Calculated properties

Calculations on osmium dinitride (Pnnm) with r²SCAN yield a calculated band gap of 0.00 eV.
With PBE, we obtain for the MgZnSeTe/Ga₃InPAs₃ heterostructure with a cation-first interface and +2.25% strain in Ga₃InPAs₃ (remark: positive if it keeps its carrier in the second material) an offset between the valence band maxima of 0.870 eV and a conduction-band discontinuity ΔE_C of 0.259 eV.